DFT results

GaP, H–vacancy complex (H_i–Va_P), charge 0, atom: Ga with 3 P at 2.38 to 2.56 Å and 1 Ga at 2.81 Å, 2.0 Å from the defect | HSE06 ΔSCF on r2SCAN geometries (remark: such values missed their lab check, which had only other elements; one k-point can split like atoms by about 0.3 eV) | core-level Ga 2p binding-energy shift (relative to the perfect crystal) -0.24 eV
amorphous In-Ga-Zn oxide (In:Ga:Zn = 3:1:1), Ga atom (neighbours O at 1.88, 1.96, 1.96 and 2.01 Å; H at 1.66 Å; nearest metal In at 2.95 Å; 1.66 Å from the defect) at an O vacancy with one H 2.8 Å away (charge -1; as H on metal; the missing O was bonded to 3 In and 1 Ga; the metals nearest to the vacant site are Ga at 1.4 Å, In at 2.0 Å, In at 2.5 Å, In at 3.6 Å and Ga at 3.9 Å) | LAK ΔSCF on r2SCAN geometries (remark: not checked against measurements; a learned potential made the glass; metals trap two of the electrons, and in HSE06 such forms are almost never as stable as charge +1; without the cell's charged background, about 0.2 eV higher per unit of positive charge) | core-level Ga 2p binding-energy shift (relative to its element's mean in the defect-free film) -0.19 eV
amorphous oxide with a metal composition of In:Ga:Zn = 2:3:1, Ga atom (with a share of the trapped electrons; neighbours O at 1.87, 1.91 and 1.94 Å; nearest metal Ga at 2.39 Å; 4.64 Å from the defect) at interstitial H (charge -1; as a hydroxyl; nearest metals Ga at 2.3 Å, Zn at 2.5 Å, In at 2.6 Å, Ga at 3.1 Å and In at 3.1 Å) | HSE06 ΔSCF on r2SCAN geometries (remark: not checked against measurements; a learned potential made the glass; metals trap two of the electrons, and in HSE06 such forms are almost never as stable as charge +1; includes a lasting rearrangement of the glass; without the cell's charged background, about 0.2 eV higher per unit of positive charge) | core-level Ga 2p binding-energy shift (relative to its element's mean in the defect-free film) -0.31 eV
amorphous oxide with a metal composition of In:Ga:Zn = 3:2:1, Ga atom (neighbours O at 1.82, 1.84, 1.88 and 1.88 Å; nearest metal In at 3.26 Å; 2.66 Å from the defect) at interstitial H (charge +1; as a hydroxyl; nearest metals Ga at 2.3 Å, Zn at 2.5 Å, Ga at 2.7 Å, In at 2.7 Å and Ga at 3.0 Å) | HSE06 ΔSCF on r2SCAN geometries (remark: not checked against measurements; a learned potential made the glass; without the cell's charged background, about 0.2 eV higher per unit of positive charge) | core-level Ga 2p binding-energy shift (relative to its element's mean in the defect-free film) 0.12 eV
a-In-Ga-O (cation ratio In:Ga = 1:5), metal atom (of those within 4 Å) whose 1s level changes most at an O vacancy (charge +2) | r2SCAN ΔSCF (remark: not checked against measurements; a learned potential made the glass; without the cell's charged background, about 0.2 eV higher per unit of positive charge; some sites include a lasting rearrangement of the glass) | core-level Ga 2p binding-energy shift (relative to its element's mean in the defect-free film, mean over 32 sites where that is Ga) 0.40 eV | core-level Ga 2p binding-energy shift (relative to its element's mean in the defect-free film, lowest of 32 sites where that is Ga) -0.78 eV | core-level Ga 2p binding-energy shift (relative to its element's mean in the defect-free film, highest of 32 sites where that is Ga) 1.09 eV | core-level Ga 2p binding-energy shift (relative to its element's mean in the defect-free film, mean over the 28 sites where it's bonded to 4 O) 0.48 eV | core-level Ga 2p binding-energy shift (relative to its element's mean in the defect-free film, mean over the 4 sites where it's bonded to 5 O) -0.11 eV
Al2O3-on-GaN heterostructure with (0001) substrate orientation, Ga atom (bonded to 1 O at 1.91 Å and 3 N at 1.95 to 1.97 Å; 5.2 Å from the defect's centre; 0.8 Å into the GaN from the interface at the Ga face (0001) of GaN) at a Ga vacancy (charge +3; 6.1 Å into the GaN from the interface at the Ga face (0001) of GaN) in a stack | HSE06 ΔSCF (remark: atoms' shifts narrowly missed their lab check; one small model of the interface; the glass has partly ordered; atoms move off their sites) | core-level Ga 2p binding-energy shift (relative to the mean line inside the GaN without the defect) 1.40 eV
amorphous oxide with a metal composition of In:Ga:Zn = 2:1:3, Ga atom (neighbours O at 1.82, 1.86 and 1.90 Å; H at 1.55 Å; nearest metal Zn at 3.04 Å; 1.55 Å from the defect) at an O vacancy with one H 2.2 Å away (charge -1; as H on metal; the missing O was bonded to 1 Ga and 2 Zn; the metals nearest to the vacant site are In at 1.6 Å, In at 1.8 Å, Ga at 2.5 Å, Zn at 2.6 Å and Zn at 3.2 Å) | r2SCAN ΔSCF (remark: not checked against measurements; a learned potential made the glass; the structure isn't a minimum in HSE06; metals trap two of the electrons, and in HSE06 such forms are almost never as stable as charge +1; includes a lasting rearrangement of the glass; without the cell's charged background, about 0.2 eV higher per unit of positive charge) | core-level Ga 2p binding-energy shift (relative to its element's mean in the defect-free film) -0.21 eV
GaN, interstitial Ta atom (Ta_i), charge +3, atom: Ga with 3 N at 1.93 to 2.01 Å, 1 Ta at 2.42 Å and 5 Ga at 2.45 to 2.49 Å, part of the defect | r2SCAN ΔSCF (remark: such values missed their lab check, which had only other elements; metastable, as the same atoms form a lower defect) | core-level Ga 2p binding-energy shift (relative to the perfect crystal) 1.44 eV | initial-state part of the Ga 2p shift (relative to the perfect crystal) 2.05 eV | final-state (screening) part of the Ga 2p shift (relative to the perfect crystal) -0.61 eV
SiO2-on-GaN heterostructure with (1-100) substrate orientation, Ga atom (bonded to 2 O at 1.78 to 2.12 Å and 2 N at 1.93 to 1.94 Å; 2.1 Å from the defect's centre; 0.6 Å into the GaN from the interface) at an N vacancy (charge +1; 0.6 Å into the GaN from the interface) in a stack | r2SCAN ΔSCF on HSE06 geometries (remark: atoms' shifts narrowly missed their lab check; one small model of the interface; atoms move off their sites) | core-level Ga 2p binding-energy shift (relative to the same atom without the defect) 1.01 eV
amorphous Ga-Zn oxide (Ga:Zn = 1:5), Ga atom (neighbours O at 1.84, 1.84 and 1.86 Å; H at 1.58 Å; nearest metal Zn at 2.84 Å; 1.58 Å from the defect) at an O vacancy holding two H (charge 0; as two H on metals; the missing O was bonded to 1 Ga and 3 Zn; nearest metals Zn at 1.6 Å, Ga at 2.0 Å, Zn at 2.2 Å, Zn at 2.3 Å and Ga at 3.3 Å) | r2SCAN ΔSCF (remark: not checked against measurements; a learned potential made the glass) | core-level Ga 2p binding-energy shift (relative to its element's mean in the defect-free film) 0.18 eV
amorphous oxide with a metal composition of In:Ga:Zn = 1:4:1, Ga atom (neighbours O at 1.90, 1.95, 1.95 and 2.04 Å; H at 1.70 Å; nearest metal Zn at 2.84 Å; 1.7 Å from the defect) at an O vacancy holding one H (charge +1; as H on metal; the missing O was bonded to 1 In, 1 Ga and 1 Zn; nearest metals Ga at 2.1 Å, Zn at 2.1 Å, In at 2.7 Å, Ga at 2.7 Å and Zn at 3.1 Å) | LAK ΔSCF on r2SCAN geometries (remark: not checked against measurements; a learned potential made the glass; without the cell's charged background, about 0.2 eV higher per unit of positive charge) | core-level Ga 2p binding-energy shift (relative to its element's mean in the defect-free film) -0.02 eV
amorphous In-Ga-Zn oxide (In:Ga:Zn = 1:1:2), Ga atom (with a share of the trapped electrons; neighbours O at 1.85, 1.90 and 1.92 Å; nearest metal Zn at 2.57 Å; 1.43 Å from the defect) at an O vacancy (charge 0; the missing O was bonded to 1 Ga and 3 Zn; nearest metals Ga at 1.4 Å, Zn at 1.7 Å, Zn at 1.7 Å, Zn at 2.3 Å and Zn at 3.3 Å) | LAK ΔSCF on r2SCAN geometries (remark: not checked against measurements; a learned potential made the glass) | core-level Ga 2p binding-energy shift (relative to its element's mean in the defect-free film) -0.37 eV
amorphous Ga-Zn oxide (Ga:Zn = 5:1), Ga atom (neighbours O at 1.85, 1.86 and 1.88 Å; H at 1.55 Å; nearest metal Zn at 2.98 Å; 1.55 Å from the defect) at interstitial H (charge -1; as H on metal; nearest metals Ga at 1.5 Å, Zn at 2.0 Å, Ga at 3.0 Å, Ga at 3.3 Å and Ga at 3.3 Å) | HSE06 ΔSCF on r2SCAN geometries (remark: not checked against measurements; a learned potential made the glass; usually not the lowest form at this charge; includes a lasting rearrangement of the glass; without the cell's charged background, about 0.2 eV higher per unit of positive charge) | core-level Ga 2p binding-energy shift (relative to its element's mean in the defect-free film) -0.04 eV
amorphous oxide with a metal composition of In:Ga:Zn = 5:1:3, nearest metal to an H on metal at an O vacancy holding one H (charge +1) | r2SCAN ΔSCF (remark: not checked against measurements; a learned potential made the glass; without the cell's charged background, about 0.2 eV higher per unit of positive charge) | core-level Ga 2p binding-energy shift (relative to its element's mean in the defect-free film, mean over 5 sites where that is Ga) 0.40 eV | core-level Ga 2p binding-energy shift (relative to its element's mean in the defect-free film, lowest of 5 sites where that is Ga) 0.19 eV | core-level Ga 2p binding-energy shift (relative to its element's mean in the defect-free film, highest of 5 sites where that is Ga) 0.69 eV
4H-SiC (P63mc), Be on Si's site next to Ga on Si's site, 4H polytype, charge -1, on the Si site with 4 C at 1.89 to 1.90 Å, atom: Ga with 4 C at 1.98 to 2.06 Å, part of the defect | r2SCAN ΔSCF (remark: such values missed their lab check, which had only other elements; the ground state's spin is unsure) | core-level Ga 2p binding-energy shift (relative to Ga on Si's site at charge -1) 0.20 eV | initial-state part of the Ga 2p shift (relative to Ga on Si's site at charge -1) 0.40 eV | final-state (screening) part of the Ga 2p shift (relative to Ga on Si's site at charge -1) -0.20 eV
amorphous Al2O3 film on amorphous InGaZnO4, Ga atom (bonded to 4 O at 1.87 to 1.92 Å; 3.3 Å from the defect's centre; 0.5 Å into the amorphous InGaZnO4 from the interface) at a Ga vacancy with added 2 H (charge +1; 2.0 Å into the amorphous InGaZnO4 from the interface) in a stack | r2SCAN ΔSCF on HSE06 geometries (remark: atoms' shifts narrowly missed their lab check; one small model of the interface; includes a wider rearrangement of the stack) | core-level Ga 2p binding-energy shift (relative to the same atom without the defect) -0.09 eV
amorphous oxide with a metal composition of In:Ga:Zn = 1:2:1, Ga atom (neighbours O at 1.86, 1.90 and 1.93 Å; H at 1.54 Å; nearest metal Ga at 3.21 Å; 1.54 Å from the defect) at interstitial H (charge -1; as H on metal; nearest metals Ga at 1.5 Å, Ga at 2.6 Å, Ga at 2.8 Å, Ga at 3.4 Å and Zn at 3.4 Å) | LAK ΔSCF on r2SCAN geometries (remark: not checked against measurements; a learned potential made the glass; usually not the lowest form at this charge; includes a lasting rearrangement of the glass; without the cell's charged background, about 0.2 eV higher per unit of positive charge) | core-level Ga 2p binding-energy shift (relative to its element's mean in the defect-free film) -0.12 eV
Al2SiO5-on-GaN heterostructure with (0001) substrate orientation, Ga atom (bonded to 4 N at 1.93 to 1.99 Å; 3.4 Å from the defect's centre; 4.2 Å into the GaN from the interface at the N face (000-1) of GaN) at interstitial H (charge +1; 5.4 Å into the GaN from the interface at the N face (000-1) of GaN) in a stack | PBEsol ΔSCF on HSE06 geometries (remark: atoms' shifts narrowly missed their lab check; one small model of the interface) | core-level Ga 2p binding-energy shift (relative to the mean line inside the GaN without the defect) 0.46 eV | initial-state part of the Ga 2p shift (relative to the mean line inside the GaN without the defect) 0.43 eV | final-state (screening) part of the Ga 2p shift (relative to the mean line inside the GaN without the defect) 0.03 eV
amorphous In-Ga oxide (In:Ga = 1:2), metal with a share of the trapped electrons at interstitial H (charge -1; with two electrons trapped on metals) | LAK ΔSCF on r2SCAN geometries (remark: not checked against measurements; a learned potential made the glass; without the cell's charged background, about 0.2 eV higher per unit of positive charge; some sites aren't minima in HSE06; most sites include a lasting rearrangement of the glass; most sites are probably less stable than at charge +1) | core-level Ga 2p binding-energy shift (relative to its element's mean in the defect-free film, mean over 19 sites where that is Ga) -0.49 eV | core-level Ga 2p binding-energy shift (relative to its element's mean in the defect-free film, lowest of 19 sites where that is Ga) -0.87 eV | core-level Ga 2p binding-energy shift (relative to its element's mean in the defect-free film, highest of 19 sites where that is Ga) -0.04 eV
amorphous HfO2 film on amorphous In3GaZn2O8, Ga atom (bonded to 4 O at 1.80 to 1.93 Å; 3.7 Å from the defect's centre; 0.9 Å into the amorphous HfO2 from the interface) at N on O's site with added H (charge +6; 1.2 Å into the amorphous In3GaZn2O8 from the interface) in a stack | HSE06 ΔSCF (remark: atoms' shifts narrowly missed their lab check; one small model of the interface; includes a wider rearrangement of the stack; atoms move off their sites; includes this model's interface dipole) | core-level Ga 2p binding-energy shift (relative to the mean line inside the amorphous In3GaZn2O8 without the defect) 1.10 eV
amorphous In-Ga-Zn oxide (In:Ga:Zn = 10:1:1), Ga atom (neighbours O at 1.82, 1.83, 1.84 and 1.90 Å; nearest metal In at 3.28 Å), defect-free, quenched sample 5 | r2SCAN ΔSCF (remark: not checked against measurements; a learned potential made the glass) | core-level Ga 2p binding-energy shift (relative to its element's mean in the defect-free film) -0.33 eV
am-Ga2O3, Ga atom (with a share of the trapped electrons; neighbours O at 1.83, 1.87 and 1.97 Å; nearest metal Ga at 2.52 Å; 1.8 Å from the defect) at an O vacancy (charge 0; the missing O was bonded to 3 Ga; nearest metals Ga at 1.4 Å, Ga at 1.8 Å, Ga at 2.2 Å, Ga at 2.8 Å and Ga at 3.0 Å) | LAK ΔSCF on r2SCAN geometries (remark: not checked against measurements; a learned potential made the glass) | core-level Ga 2p binding-energy shift (relative to its element's mean in the defect-free film) -0.48 eV
a-Ga-Zn-O (cation ratio Ga:Zn = 1:2), Ga atom (with a share of the trapped electrons; neighbours O at 1.87, 1.91 and 1.93 Å; nearest metal Zn at 2.51 Å; 1.66 Å from the defect) at an O vacancy (charge 0; the missing O was bonded to 1 Ga and 3 Zn; nearest metals Zn at 1.4 Å, Ga at 1.7 Å, Zn at 1.9 Å, Zn at 2.4 Å and Zn at 3.4 Å) | r2SCAN ΔSCF (remark: not checked against measurements; a learned potential made the glass) | core-level Ga 2p binding-energy shift (relative to its element's mean in the defect-free film) -0.55 eV
a-Ga-Zn-O (cation ratio Ga:Zn = 2:1), Ga atom (neighbours O at 1.84, 1.90 and 1.94 Å; H at 1.56 Å; nearest metal Ga at 2.98 Å; 1.56 Å from the defect) at an O vacancy holding one H (charge +1; as H on metal; the missing O was bonded to 3 Ga; nearest metals Ga at 1.6 Å, Ga at 2.7 Å, Ga at 3.2 Å, Ga at 3.4 Å and Zn at 3.4 Å) | r2SCAN ΔSCF (remark: not checked against measurements; a learned potential made the glass; without the cell's charged background, about 0.2 eV higher per unit of positive charge) | core-level Ga 2p binding-energy shift (relative to its element's mean in the defect-free film) -0.06 eV